Computed values

Task: estimate the r2SCAN result for an O atom (bonded to 3 Ga; 3.52 Å from the defect) at interstitial H (charge -1; as a hydroxyl; nearest metals Ga at 2.2 Å, Ga at 2.3 Å, In at 2.7 Å, Ga at 3.3 Å and Ga at 3.6 Å) in amorphous In-Ga-O with In:Ga = 1:5 (remark: such values missed their lab check; a learned potential made the glass; the structure isn't a minimum in HSE06; it may ionize in a larger cell; metals trap two of the electrons, and in HSE06 such forms are almost never as stable as charge +1).
Answer: ¹⁷O quadrupole coupling C_Q (eQV_zz/h) 4.03 MHz and electric field gradient asymmetry parameter 0.53

Q: What does LAK on r2SCAN geometries give for an O atom (bonded to 2 In and 2 Ga; 3.75 Å from the defect) at interstitial H (charge +1; as a hydroxyl; nearest metals In at 2.5 Å, In at 2.7 Å, Ga at 2.7 Å, In at 2.7 Å and In at 2.9 Å) in amorphous In-Ga-O with In:Ga = 2:1 (remark: such values missed their lab check; a learned potential made the glass)?
A: The ¹⁷O quadrupole coupling C_Q (eQV_zz/h) is 1.39 MHz.

Q: What does HSE06 on r2SCAN geometries give for an O atom (bonded to 3 In and 1 Ga; 2.72 Å from the defect) at interstitial H (charge +1; as a hydroxyl; nearest metals Ga at 2.5 Å, Zn at 2.6 Å, Zn at 2.8 Å, In at 2.9 Å and In at 2.9 Å) in amorphous In-Ga-Zn oxide (In:Ga:Zn = 2:3:1) (remark: such values missed their lab check; a learned potential made the glass)?
A: The ¹⁷O quadrupole coupling C_Q (eQV_zz/h) is 0.74 MHz.

Task: estimate the HSE06 on r2SCAN geometries result for an O atom (neighbours Zn at 2.02 Å (which has 5 O), In at 2.17 Å (5 O), In at 2.18 Å (5 O), Zn at 2.29 Å (4 O); 2.66 Å from the defect) at an O vacancy (charge 0; the missing O was bonded to 2 In and 2 Zn; nearest metals In at 1.7 Å, In at 2.0 Å, Zn at 2.1 Å, Zn at 2.5 Å and In at 3.6 Å) in amorphous In-Zn-O with In:Zn = 1:1 (remark: such values missed their lab check; a learned potential made the glass).
Answer: ¹⁷O quadrupole coupling C_Q (eQV_zz/h) -2.34 MHz and electric field gradient asymmetry parameter 0.40